Computed values

SrAl$_{2}$TiO$_{6}$ in R32 / DFT (r2SCAN) / m$_{h}$* (harmonic average over directions) 1.339 m_0
antifluorite Mg$_{2}$C, biaxial ε$_{∥}$ = -1.5%, (001) plane / DFT (r2SCAN) / m$_{h}$* (harmonic average over directions) 0.684 m_0 / strain energy E$_{s}$ 5.862 meV atom⁻¹ / average of the two in-plane principal stresses (tension taken as positive) -4.844 GPa
Pb$_{2}$HgSe$_{2}$Cl$_{2}$ in C2/m, constrained to the Pb$_{2}$HgS$_{2}$Cl$_{2}$ lattice / DFT (PBEsol) / m$_{h}$* (harmonic average over directions) 0.910 m_0
ordered HfNBr$_{0.5}$I$_{0.5}$ in Pmm2 / DFT-LDA (remark: doubtful) / m$_{h}$* (harmonic average over directions) 0.389 m_0
GaBN$_{2}$ in C2/m / r²SCAN+rVV10 (remark: doubtful) / m$_{h}$* (harmonic average over directions) 0.728 m_0
C18H4Br4N4S4 in P-1, at 2 GPa / r²SCAN+D3(BJ) (remark: doubtful: the cell isn't fully relaxed) / m$_{h}$* (harmonic average over directions) 1.014 m_0
CsBe$_{2}$I$_{5}$ in C2 / SCAN (remark: doubtful) / m$_{h}$* (harmonic average over directions) 0.927 m_0
ScLuO3 in R-3c / DFT (r2SCAN) / m$_{h}$* (harmonic average over directions) 0.866 m_0
Pd$_{3}$Ta$_{2}$S$_{8}$ in P-3m1 / TASK (remark: doubtful) / m$_{h}$* (harmonic average over directions) 1.770 m_0
Cd3Zn2Te5 in Cm / DFT (r2SCAN) / m$_{h}$* (harmonic average over directions) 0.237 m_0
Mg$_{2}$PN$_{3}$ in Cmc2$_{1}$, biaxial ε$_{∥}$ = +2.4%, (100) plane / mBEEF / m$_{h}$* (harmonic average over directions) 1.225 m_0
ordered MgTiIrIn$_{0.5}$Al$_{0.5}$ in P-4m2, +1% (001) biaxial strain, out-of-plane dimension fixed / WC / m$_{h}$* (harmonic average over directions) 0.692 m_0
C$_{12}$H$_{28}$NiP$_{2}$Se$_{4}$ in P2$_{1}$/c, under 4.5 GPa pressure / DFT (r2SCAN) (remark: doubtful) / m$_{h}$* (harmonic average over directions) 7.402 m_0
Li$_{3}$AgAl$_{4}$O$_{8}$ in R-3m / DFT (PBEsol) / m$_{h}$* (harmonic average over directions) 1.510 m_0
Cs2InSb in P21/m, -1% uniaxial strain along [010] / DFT (r2SCAN) / m$_{h}$* (harmonic average over directions) 1.238 m_0 / strain energy E$_{s}$ 0.425 meV atom⁻¹ / longitudinal stress in uniaxial tension (+) or compression (−) -0.277 GPa
CS$_{2}$ in Pbcn, under 0.5 GPa pressure / r²SCAN+D3(BJ) / m$_{h}$* (harmonic average over directions) 1.079 m_0